When gaseous Mo(OH)2I2 is calculated with r2SCAN-D4//ωB97X-D3(BJ) (remark: the singlet is spin-contaminated, so the true gap may be twice this), the E(singlet) − E(triplet) is 40.5 kJ/mol.

When gaseous MoCl4 is calculated with ωB97M-V//ωB97X-D3(BJ) (remark: the singlet is spin-contaminated, so the true gap may be twice this), the E(singlet) − E(triplet) is 33.9 kJ/mol.

When gaseous Ir(EtCp) is calculated with r2SCAN-D4//ωB97X-D3(BJ) (remark: strong spin-orbit coupling is left out), the E(singlet) − E(triplet) is 25.7 kJ/mol.

When gaseous Mo(OH)2Cl2 is calculated with r2SCAN-D4//ωB97X-D3(BJ) (remark: the singlet is spin-contaminated, so the true gap may be twice this), the E(singlet) − E(triplet) is 42.4 kJ/mol.

We ran PW6B95-D3(BJ)//ωB97X-D3(BJ) on gaseous RuO(tmm)(CO)2 (tmm: trimethylenemethane) (remark: the singlet is spin-contaminated, so the true gap may be twice this; a species has a lower, rearranged form) and found that its E(singlet) − E(triplet) is 32.1 kJ/mol.

We ran ωB97M-V//ωB97X-D3(BJ) on gaseous W(CH3O)(OH)Cl2 (remark: strong spin-orbit coupling is left out) and found that its E(singlet) − E(triplet) is 15.6 kJ/mol.

When gaseous Co(OC6H5)(CO)2 is calculated with r2SCAN-D4//ωB97X-D3(BJ) (remark: a ground state's spin is unsure), the E(singlet) − E(triplet) is -29.7 kJ/mol.

When gaseous Ni(acac)Cl (acac: acetylacetonate) is calculated with PW6B95-D3(BJ)//ωB97X-D3(BJ) (remark: the singlet is spin-contaminated, so the true gap may be twice this), the E(singlet) − E(triplet) is 33.9 kJ/mol.

We ran PW6B95-D3(BJ)//ωB97X-D3(BJ) on gaseous Ir(MeCp) (remark: strong spin-orbit coupling is left out) and found that its E(singlet) − E(triplet) is 19.5 kJ/mol.

We ran ωB97M(2)//PBE0-D3(BJ) on gaseous Co(acac)(cod) (acac: acetylacetonato, cod: 1,5-cyclooctadiene) (remark: a ground state's spin is unsure) and found that its ES − ET is -101.7 kJ/mol.

When gaseous RhCp is calculated with PBE0-D3(BJ)//ωB97X-D3(BJ) (remark: the singlet is spin-contaminated, so the true gap may be twice this), the E(singlet) − E(triplet) is 26.3 kJ/mol.

When gaseous Ni(tmeda)(CH3O)Cl (tmeda: tetramethylethylenediamine) is calculated with PBE0-D3(BJ)//ωB97X-D3(BJ), the E(singlet) − E(triplet) is 36.0 kJ/mol.

We ran ωB97M-V//ωB97X-D3(BJ) on gaseous Ir(C2H5)Cl2 (remark: a species has a lower, rearranged form; strong spin-orbit coupling is left out) and found that its E(singlet) − E(triplet) is 2.0 kJ/mol.

When gaseous Rh(MeCp) is calculated with PW6B95-D3(BJ)//ωB97X-D3(BJ) (remark: the singlet is spin-contaminated, so the true gap may be twice this), the E(singlet) − E(triplet) is 24.5 kJ/mol.

When gaseous IrCp is calculated with PBE0-D3(BJ)//ωB97X-D3(BJ) (remark: the singlet is spin-contaminated, so the true gap may be twice this; strong spin-orbit coupling is left out), the E(singlet) − E(triplet) is 30.0 kJ/mol.

When gaseous Mo(OHCH2O)(OH)I2 is calculated with PBE0-D3(BJ)//ωB97X-D3(BJ) (remark: the singlet is spin-contaminated, so the true gap may be twice this), the E(singlet) − E(triplet) is 38.1 kJ/mol.

We ran PW6B95-D3(BJ)//ωB97X-D3(BJ) on gaseous PtF6 (remark: the singlet is spin-contaminated, so the true gap may be twice this; strong spin-orbit coupling is left out) and found that its E(singlet) − E(triplet) is 15.6 kJ/mol.

When gaseous Rh(EtCp) is calculated with r2SCAN-D4//ωB97X-D3(BJ) (remark: the singlet is spin-contaminated, so the true gap may be twice this), the E(singlet) − E(triplet) is 23.7 kJ/mol.

We ran r2SCAN-D4//ωB97X-D3(BJ) on gaseous WOCl2 (remark: the singlet is spin-contaminated, so the true gap may be twice this; strong spin-orbit coupling is left out) and found that its E(singlet) − E(triplet) is 11.4 kJ/mol.

When gaseous Mo(SiH3)Br3 is calculated with PBE0-D3(BJ)//ωB97X-D3(BJ) (remark: the singlet is spin-contaminated, so the true gap may be twice this), the E(singlet) − E(triplet) is 35.3 kJ/mol.

We ran PBE0-D3(BJ)//ωB97X-D3(BJ) on gaseous Ni(NH2NH)Cl (remark: a ground state's spin is unsure) and found that its E(singlet) − E(triplet) is 7.5 kJ/mol.

When gaseous RhHCl4 is calculated with PW6B95-D3(BJ)//ωB97X-D3(BJ) (remark: the singlet is spin-contaminated, so the true gap may be twice this; a species has a lower, rearranged form), the E(singlet) − E(triplet) is 5.4 kJ/mol.

When gaseous Mo(HCOO)(OH)I2 is calculated with PW6B95-D3(BJ)//ωB97X-D3(BJ) (remark: the singlet is spin-contaminated, so the true gap may be twice this), the E(singlet) − E(triplet) is 31.8 kJ/mol.

We ran ωB97M(2)//PBE0-D3(BJ) on gaseous Pd(EtCp)2 (remark: a ground state's spin is unsure) and found that its ES − ET is -15.7 kJ/mol.

We ran PBE0-D3(BJ)//ωB97X-D3(BJ) on gaseous Mo(SiH3O)(OH)I2 (remark: the singlet is spin-contaminated, so the true gap may be twice this) and found that its E(singlet) − E(triplet) is 32.8 kJ/mol.

When gaseous IrCl3 is calculated with ωB97M-V//ωB97X-D3(BJ) (remark: strong spin-orbit coupling is left out), the E(singlet) − E(triplet) is 14.1 kJ/mol.

When gaseous NiHCp is calculated with PBE0-D3(BJ)//ωB97X-D3(BJ) (remark: the singlet is spin-contaminated, so the true gap may be twice this), the E(singlet) − E(triplet) is 36.5 kJ/mol.

We ran ωB97M(2)//PBE0-D3(BJ) on gaseous Ru(acac)2 (acac: acetylacetonato) and found that its ES − ET is 48.7 kJ/mol.

When gaseous Pd(iPrCp)2 is calculated with ωB97M-V//PBE0-D3(BJ) (remark: a ground state's spin is unsure), the ES − ET is 2.9 kJ/mol.

When gaseous Rh(CH3)Cl2 is calculated with PW6B95-D3(BJ)//ωB97X-D3(BJ), the E(singlet) − E(triplet) is 12.0 kJ/mol.

When gaseous MoBr4 is calculated with ωB97M-V//ωB97X-D3(BJ) (remark: the singlet is spin-contaminated, so the true gap may be twice this), the E(singlet) − E(triplet) is 33.7 kJ/mol.

When gaseous NiO(CO)3 is calculated with PW6B95-D3(BJ)//ωB97X-D3(BJ) (remark: the singlet is spin-contaminated, so the true gap may be twice this; a species has a lower, rearranged form), the E(singlet) − E(triplet) is 35.9 kJ/mol.